DFT results

With r2SCAN+rVV10 with HSE06 band edges, we obtain for the V(In) defect in InAlSb2 in P-4m2 a 0–0 transition energy for hole capture starting from charge state -3 of 0.81 eV, a lattice reorganization energy λ (h⁺ capture, initial q = -3) of 0.10 eV, a mean energy of the phonons coupled to hole capture by a centre of charge -3 of 20 meV, a lower-bound Huang-Rhys factor for capture of a hole by the defect with charge -3 of 4.9, a crossing-point barrier for nonradiative multiphonon hole capture by the center in charge state -3 of 1.27 eV and a luminescence band maximum for radiative capture of a hole by the defect with charge -3 of 0.71 eV.